With DFT (r2SCAN), we obtain for cubic Pb2EuAl3O8 (space group Pn-3m) an average QTAIM atomic volume of Pb of 25.2 Å³, an average QTAIM atomic volume of Eu of 15.4 Å³, an average QTAIM atomic volume of Al of 3.5 Å³ and an average QTAIM atomic volume of O of 17.2 Å³.
Calculations on rhombohedral LiIn2AsO6 (space group R3) with DFT (r2SCAN) yield a nearest-neighbour bond length d(As–O) of 1.83 angstrom, a nearest-neighbour bond length d(Li–O) of 1.95 angstrom and a nearest-neighbour bond length d(In–O) of 2.11 angstrom.
Calculations on triclinic CuZnCl4 (space group P-1) with r²SCAN+rVV10 yield an electron effective mass me* at 16° to [1−11] of 4.8 m_0 and an electron effective mass me* at 32° to [111] of 7.2 m_0.
With DFT (r2SCAN), we obtain for tetragonal CaAuIn3 (space group I4mm) a CIELAB lightness L* of 83, an a* of -2, a b* value of 0.00 and a CIELAB chroma of 2.
Calculations on triclinic CaCr(CO3)2 (space group P-1) with r²SCAN+U yield a Cr 3d PDOS per atom integrated over occupied states of 4.4, a Cr 3d-band center vs. VBM (occupied states) of -1.68 eV, a C 2p PDOS per atom integrated over occupied states of 1.4, a C 2p-band center vs. VBM (occupied states) of -8.53 eV, an O 2p PDOS per atom integrated over occupied states of 4.8 and an O 2p-band center vs. VBM (occupied states) of -5.73 eV.
Calculations on orthorhombic Sc11Cu4In9 (space group Cmmm) with DFT (r2SCAN) yield an In 5p PDOS per atom integrated over occupied states of 2.6 and an occupied In 5p band centre relative to EF of -2.63 eV.
With DFT (r2SCAN), we obtain for Pd8Sn2Se (space group C2/m) a CIELAB lightness L* of 80, an a* of 0.00, a b* value of 8 and a CIELAB chroma of 8.
Calculations on monoclinic C4H10Hg2O6P2 (space group P21/c) with r²SCAN+rVV10 yield a bulk modulus K of 34 GPa.
With DFT (r2SCAN), we obtain for orthorhombic ErPtGa (space group Pnma) a PDOS(EF) of erbium 5d orbitals per eV per atom of Er of 0.51, a PDOS(EF) of platinum 5d orbitals per eV per atom of Pt of 0.20, a PDOS(EF) of gallium 4s orbitals per eV per atom of Ga of 0.042 and a PDOS(EF) of gallium 4p orbitals per eV per atom of Ga of 0.49.
With r²SCAN+rVV10, we obtain for hexagonal Tl3AgI5 (space group P-62c) a closest I–I contact distance of 2.90 angstrom, a nearest-neighbour bond length d(Ag–I) of 3.07 angstrom and a nearest-neighbour bond length d(Tl–I) of 3.35 angstrom.
Calculations on cubic CsMnF3 with r²SCAN+U yield a shear modulus G of 33.6 GPa, an E of 86.6 GPa, a lateral contraction ratio ν of 0.29, a crystal density of 5.00 g cm⁻³, a bulk modulus (K) of 68.1 GPa and a universal elastic anisotropy index of 0.01.
With DFT (r2SCAN), we obtain for monoclinic La3B2N3 (space group P2/m) a PDOS(EF) of lanthanum 5d orbitals per eV per atom of La of 0.26, a PDOS(EF) of lanthanum 4f orbitals per eV per atom of La of 0.051, a PDOS(EF) of boron 2p orbitals per eV per atom of B of 0.20 and a PDOS(EF) of nitrogen 2p orbitals per eV per atom of N of 0.072.
With DFT (r2SCAN), we obtain for orthorhombic ordered Ba0.5Sr0.5In3 (space group Pmm2) a CIELAB lightness L* of 83, an a* of 0.00, a b* value of -1 and a CIELAB chroma of 1.
With DFT (r2SCAN), we obtain for cubic Ho4CoCd (space group F-43m) a volume of 24.3 Å3/atom.
Calculations on MoAl12 (space group Im-3) with DFT (r2SCAN) yield an imaginary part of the interband dielectric function at 0.5 eV of 83, an imaginary part of the interband dielectric function at 0.75 eV of 66, an imaginary part of the interband dielectric function at 1 eV of 94, an imaginary part of the interband dielectric function at 1.25 eV of 60, an imaginary part of the interband dielectric function at 1.5 eV of 53 and an imaginary part of the interband dielectric function at 2 eV of 47.
Calculations on monoclinic SrMgCo2F8 (space group P2/m) with r²SCAN+U yield a volume of 13.1 Å3/atom.